DFT results

Cu4Hg2SiGeS4Se4 [P1], -0.8% biaxial strain in the (010) plane | GGA-PBEsol | strain energy: 1.179 meV/atom | direction-averaged in-plane stress σip (positive for tension): -1.064 GPa
Nb7Ge [I4/mmm, No. 139], +3% strain along the [110] axis, no transverse cell relaxation | PET-OMat-S (machine-learned potential) | strain energy: 9.658 meV/atom | axial stress under uniaxial loading (tensile positive): 5.587 GPa
Cs4PtO4 [C2/m, No. 12], +3% (001) biaxial strain | SevenNet-0 (machine-learned potential) | strain energy: 6.864 meV/atom | direction-averaged in-plane stress σip (positive for tension): 1.293 GPa
Ga2Al4AsBi5 [P3m1], -1% biaxial strain in the (11-20) plane | MACE-MPA-0 (machine-learned potential) | strain energy: 1.505 meV/atom | direction-averaged in-plane stress σip (positive for tension): -0.775 GPa
Sc2Se3 [Fddd, No. 70], +1% (001) biaxial strain | GGA-PBEsol | strain energy: 1.278 meV/atom | direction-averaged in-plane stress σip (positive for tension): 1.065 GPa
TiMo2S6 [Cm, No. 8], -2% (100) biaxial strain | r2SCAN+D3(BJ) | strain energy: 6.877 meV/atom | direction-averaged in-plane stress σip (positive for tension): -3.046 GPa
W3Pb [Pm-3n, No. 223], +1% (111) biaxial strain | PET-OMat-S (machine-learned potential) | strain energy: 2.246 meV/atom | direction-averaged in-plane stress σip (positive for tension): 2.053 GPa
TiAgGa [P63/mmc], +1% biaxial strain in the (0001) plane | r²SCAN (remark: doubtful) | strain energy: 2.646 meV/atom
Ti2V2C3 [C2/m, No. 12], -2.25% (001) biaxial strain | PET-MAD-S 1.6 (machine-learned potential) | strain energy: 14.11 meV/atom | direction-averaged in-plane stress σip (positive for tension): -9.969 GPa
CoPt3GeSi3 [Pm, No. 6], -0.8% (010) biaxial strain | MACE-MPA-0 (machine-learned potential) | strain energy: 1.323 meV/atom | direction-averaged in-plane stress σip (positive for tension): -1.783 GPa
Ca2Cu6P5 [I4/mmm, No. 139], -0.8% (001) biaxial strain | CHGNet 0.3.0 (machine-learned potential) | strain energy: 0.592 meV/atom | direction-averaged in-plane stress σip (positive for tension): -0.760 GPa
hexagonal-diamond Ge [P6_3/mmc, No. 194], +4.5% biaxial strain parallel to (11-20), zero out-of-plane strain | rSCAN | strain energy: 47.81 meV/atom | direction-averaged in-plane stress σip (positive for tension): 6.626 GPa
ordered InAs0.375Sb0.625 [C222, No. 21], -1.6% [100] uniaxial strain | r²SCAN (remark: doubtful) | strain energy: 1.680 meV/atom
As2S2Se [R-3m], +1.5% biaxial strain in the (0001) plane | PET-MAD-S 1.6+D3(BJ) (machine-learned potential) | strain energy: 3.463 meV/atom | direction-averaged in-plane stress σip (positive for tension): 1.716 GPa
LaPd2Al2 [P4/nmm], +1.5% biaxial strain in the (001) plane | PET-OMAD-S (machine-learned potential) | strain energy: 2.130 meV/atom | direction-averaged in-plane stress σip (positive for tension): 0.934 GPa
CaPd4O8 [R-3m, No. 166], +3% biaxial strain parallel to (0001), zero out-of-plane strain | GGA-PBEsol | strain energy: 20.62 meV/atom | direction-averaged in-plane stress σip (positive for tension): 7.769 GPa
Hf5Zn3 [P4/mmm, No. 123], -3% (001) biaxial strain | MACE-MPA-0 (machine-learned potential) | strain energy: 5.822 meV/atom | direction-averaged in-plane stress σip (positive for tension): -1.694 GPa
PbMgSn3Se2Te3 [Amm2, No. 38], +1% biaxial strain parallel to (001), zero out-of-plane strain | GGA-PBEsol (remark: doubtful) | strain energy: 2.129 meV/atom
YbPt5 [P6/mmm], +0.8% uniaxial strain along [0001] | GGA-PBEsol | strain energy: 1.085 meV/atom | axial stress under uniaxial loading (tensile positive): 2.675 GPa
wadsleyite (Mg2SiO4) [Imma], +3.6% biaxial strain in the (001) plane, other dimensions held | rigid-ion Morse (force field) | strain energy: 28.46 meV/atom | direction-averaged in-plane stress σip (positive for tension): 11.42 GPa
Mg4IrPtAl2 [P-6m2, No. 187], +1% (0001) biaxial strain | HSE (remark: doubtful) | strain energy: 2.488 meV/atom
γ-Ni2SiO4, -1% [111] uniaxial strain | PET-OMat-S (machine-learned potential) | strain energy: 0.803 meV/atom | axial stress under uniaxial loading (tensile positive): -2.659 GPa
W5Te8 [C2/m, No. 12], +0.75% [001] uniaxial strain | PET-OMat-S (machine-learned potential) | strain energy: 0.428 meV/atom | axial stress under uniaxial loading (tensile positive): 0.737 GPa
BaAg2IrF8 [P2/m, No. 10], +4.5% (100) biaxial strain | SevenNet-0 (machine-learned potential) | strain energy: 9.745 meV/atom | direction-averaged in-plane stress σip (positive for tension): 2.210 GPa